Computed values

HISS gives hydrogen interstitial close to the amorphous Al$_2$O$_3$/amorphous Si$_3$N$_4$ interface (4.6 Å from interface 1 in a-Al$_2$O$_3$, bonded to 1 O for q = +1 and to 1 Al for q = -1) (remark: one site in one model; a metastable level in HSE06; the H stays a proton, with its electrons on the stack's own atoms; its depth differs with its charge; the same calculation in HSE06 missed its lab check) a transition level above valence band of amorphous Si3N4 (+1/0) of 3.26 eV. DLPNO-CCSD(T)/CBS//B3LYP-D4 plus ωB97M-V/SMD solvation gives CH$_3$COOH(aq) + SiF(NHSiH$_3$)$_3$(aq) → SiF(NHSiH$_3$)$_2$(OC(O)(CH$_3$))(aq) + SiH$_3$(NH$_2$)(aq) (solutes in molecular (undissociated) form, 1 M in pure water, implicit solvation only) (remark: checked against only a few measurements) a Gibbs energy of reaction at 25 °C of -12.9 kJ/mol.